First-principles data

compound  case  functional  remark  shortest H-Si distance from the solute [Å]  Bader charge of the H solute [e]  Voronoi volume of the H solute [Å³]
interstitial H at the Σ9 (221)[1-10] symmetric tilt grain boundary in diamond-cubic Si  most stable site, charge -1, one solute atom per 1.33 nm²  r2SCAN  no finite-size charge correction  1.61  -0.64  17.4